Computed values

trigonal ordered Hg<sub>0.375</sub>Zn<sub>0.625</sub>S<sub>0.75</sub>Se<sub>0.25</sub> in No. 156 / PET-MAD-S 1.6 (machine-learned potential) / isotropic shear modulus μ (Hill approximation) 22.51 GPa / VRH Young's modulus 60.34 GPa / elastic stiffness constant C<sub>11</sub> 90.64 GPa / elastic stiffness constant C<sub>12</sub> 47.39 GPa / elastic stiffness constant C<sub>13</sub> 42.29 GPa / elastic stiffness constant C<sub>33</sub> 124.3 GPa
Pb3Hg3S2Se4 in Cm / PBEsol / electron band mass 0.29 m0
triclinic C<sub>10</sub>H<sub>9</sub>N<sub>3</sub> in No. 2, external pressure of 1 GPa / rVV10 / calculated smallest valence-to-conduction band gap at the same k-point 2.509 eV
triclinic C<sub>12</sub>H<sub>4</sub>F<sub>4</sub>Cl<sub>2</sub>O<sub>2</sub> in No. 2, external pressure of 3 GPa / r²SCAN+D3(BJ) / softest optical mode frequency at q = 0 (negative if unstable) 53.34 cm-1
Cs2H2Te in C2/c, -1% biaxial strain in the (010) plane / PBEsol (remark: doubtful) / m<sub>h</sub>* (harmonic average over directions) 1.768 m0
CdF2 in Pnma / BLYP (remark: doubtful) / m<sub>h</sub>* (harmonic average over directions) 5.464 m0
W2RuCo5 in Amm2, -1.5% uniaxial strain along [010] / r²SCAN+rVV10 / density of electronic states g(E) within roughly 0.2 eV on either side of the Fermi level 0.844 states/eV per atom
tetragonal Sr<sub>2</sub>Ag<sub>2</sub>NiO<sub>2</sub>Se<sub>2</sub> in No. 139 / r2SCAN / E<sub>form</sub> -1.49 eV per atom